MgNiSnO4 in Imma, at 300 K | r2SCAN+U | frequency below which heat is carried in 100 nm grains (50%) 97 cm-1 | frequency below which heat is carried in 100 nm grains (90%) 266 cm-1
strontium pyrovanadate in C2/m, #12, T/K = 300 | r²SCAN | frequency below which heat is carried in 100 nm grains (50%) 61 cm-1 | frequency below which heat is carried in 100 nm grains (90%) 202 cm-1
KHg₂O₂I in P6₂22, #180, T/K = 300 | r2SCAN+rVV10 | frequency below which heat is carried in 100 nm grains (50%) 63 cm-1 | frequency below which heat is carried in 100 nm grains (90%) 184 cm-1
TiFeRuSn in F-43m, at 600 K | r²SCAN | frequency below which heat is carried in 100 nm grains (50%) 108 cm-1 | frequency below which heat is carried in 100 nm grains (90%) 242 cm-1
Ti2S in Pnnm, at 600 K | r²SCAN | frequency below which heat is carried in 100 nm grains (50%) 122 cm-1 | frequency below which heat is carried in 100 nm grains (90%) 211 cm-1
Mg₂Zn₃SeS₄ in I-4m2, #119, T/K = 300 | r²SCAN | frequency below which heat is carried in 100 nm grains (50%) 72 cm-1 | frequency below which heat is carried in 100 nm grains (90%) 138 cm-1
Ba₂La₂CoTe₂O₁₂ in R-3, #148, T/K = 300 | r2SCAN+U | frequency below which heat is carried in 100 nm grains (50%) 55 cm-1 | frequency below which heat is carried in 100 nm grains (90%) 180 cm-1
manganese antimonate in P-31m, #162, T/K = 600 | r2SCAN+U | frequency below which heat is carried in 100 nm grains (50%) 94 cm-1 | frequency below which heat is carried in 100 nm grains (90%) 333 cm-1